Simulation summary

Calculations on MnSb$_4$ (C2/m, monoclinic) with r²SCAN+rVV10 yield an average net Bader charge per Mn atom of 0.64 e and an average net Bader charge per Sb atom of -0.16 e.

With r²SCAN+U, we obtain for AuV$_2$O$_6$ (C2/c, monoclinic) an average Bader volume per Au atom of 20.6 Å^3, an average Bader volume per V atom of 7.5 Å^3 and an average Bader volume per O atom of 15.2 Å^3.

With r²SCAN, we obtain for SrMg6Cu6 (Immm) an ε$_1$ at 633 nm of -17 and an imaginary part of the dielectric function at 633 nm of 6.6.

With r²SCAN shifted to the HSE06 gap, we obtain for Ca$_3$SnSi$_2$O$_9$ (P2$_1$/c, monoclinic) a direct absorption onset at α = 1 μm⁻¹ of 5.68 eV, a calculated absorption onset energy minus bandgap of 0.21 eV, a direct absorption onset at α = 10 μm⁻¹ of 6.41 eV, an α$_{dir}$(589 nm) of 0.00 per μm and an ideal solar cell efficiency for a 0.5 μm thick absorber with direct absorption only of 0.0 %.

With r²SCAN, we obtain for CsCu$_2$H$_3$ (Cmcm, orthorhombic) a DOS effective mass m$_d$* of the conduction band of 1.5 m0, a conduction-band effective DOS at room temperature of 4.7e+19 cm^-3, a CB1–CB2 separation of 0.00 eV, an effective hole mass of 1.0 m0, a m$_h$* (DOS) of 3.2 m0 and a 300 K effective density of valence-band states N$_V$ of 1.4e+20 cm^-3.

With r²SCAN, we obtain for LaCuP$_2$ (P4/nmm, tetragonal) a crystallographic density D$_x$ of 5.78 g/cm^3.

Calculations on Sc3Mg2Ni3 (P63/mcm) with r²SCAN yield a magnitude of e²qQ/h at the Mg site of 0.960 MHz, a max. NQR freq. (Mg) of 0.288 MHz, a Ni-site V$_{zz}$ of 3.22 ×10²¹ V/m², an electric field gradient asymmetry η at the nickel nucleus of 0.40, a magnitude of e²qQ/h at the Ni site of 12.6 MHz and a max. NQR freq. (Ni) of 6.46 MHz.

Calculations on α-HC(NH2)2SnI3 (Amm2) with HSE06 yield a calculated energy gap of 1.1 eV.